Simulation summary

Task: estimate the mTASK result for a slab cut parallel to the (110) plane of Sc2ZrZn (about 9 Å thick (on the ordered crystal's own axes), with Al for the outermost Sc).
Answer: WF 3.24 eV

Task: estimate the HSE06+D3(BJ) result for Pd4Se7S (P3m1, trigonal) (remark: doubtful: it includes the strain energy of another functional's geometry).
Answer: formation energy -0.32 eV atom⁻¹